DFT results

an YAgHfS4(0 1 1) slab in Imma (outermost layer a half layer of Y, subsurface Ag) was studied in DFT-r2SCAN, where its isotropic surface stress f (tensile positive) equals -0.3 N/m.
a La6P5(0 1 0) slab in C2/m (outermost layer a half layer of La2P, subsurface La2P2) was studied in r2SCAN+rVV10, where its isotropic surface stress f (tensile positive) equals 0.3 N/m.
The (021) surface of Pd3Be in Cmcm (ending in Pd over Pd and Be) was studied in DFT-r2SCAN, where its isotropic surface stress f (tensile positive) equals 3.2 N/m.
Within DFT-r2SCAN, an yttrium hexacyanocobaltate(11-20) slab in P63/mmc (outermost layer 2 C, subsurface 2 N and YCoC2N2) is found to have an isotropic surface stress f (tensile positive) of 0.2 N/m.
Within DFT-r2SCAN, the (110) surface of La5Ge6 in Cmmm (ending in Ge over La, Ge and La) is found to have an isotropic surface stress f (tensile positive) of 1.8 N/m.
Within DFT-r2SCAN, a Sc3FeSi3(0 0 1) slab in C2/m (outermost layer ScSi, subsurface Sc) is found to have an isotropic surface stress f (tensile positive) of 1.7 N/m.
a Sr2Ru2Ge2N(0 0 1) slab in C2/m (outermost layer Sr, subsurface Ge) was studied in DFT-r2SCAN, where its isotropic surface stress f (tensile positive) equals 0.8 N/m.
Within DFT-r2SCAN, a TiSn2O6(1 0 1) slab in P42/mnm (outermost layer a half layer of Ti, subsurface O) is found to have an isotropic surface stress f (tensile positive) of -0.4 N/m.